Simulation summary

Within MACE-MPA-0 (machine-learned potential), Ir replacing Pd in Cu3Au-type PdCu3 (substituted fraction x = 1/8) is found to have a substitution energy of 0.9 eV.
Pb substituting for In (next to 6 Cu) in CoCuIn2 (P6/mmm) (1 in 18) was studied in MACE-MPA-0 (machine-learned potential), where its substitution energy equals 0.5 eV.
Al replacing Ge in Ba5Ge2Bi (Fmmm, No. 69) (substituted fraction x = 1/8) was studied in DFT-HSE06, where its substitution energy equals 1.2 eV.
Au substituting for Ru in RuPdGa2 (Fm-3m) (1 in 8) was studied in DFT-r2SCAN, where its substitution energy equals 1.1 eV.
Within r2SCAN+rVV10, Se replacing Br (2-fold site) in TlPbBr3 (Cmcm, No. 63) (substituted fraction x = 1/18) (remark: doubtful: it includes the strain energy of another functional's geometry) is found to have a substitution energy of 2.4 eV.
Within AM05, Pt replacing Ag (next to 3 La and 6 Mg) in MgLaAg (P31m, No. 157) (substituted fraction x = 1/9) (remark: doubtful: it includes the strain energy of another functional's geometry) is found to have a substitution energy of -1.5 eV.
Hf replacing Nb in TiTa6Nb2 (P-3m1, No. 164) (substituted fraction x = 1/8) was studied in DFT-HSE06, where its substitution energy equals 0.5 eV.
C replacing Sn (site 1 of 2) in ordered Si0.5Ge0.25Sn0.25 (R3m, No. 160) (substituted fraction x = 1/8) was studied in PET-MAD-S 1.6 (machine-learned potential), where its substitution energy equals 1.6 eV.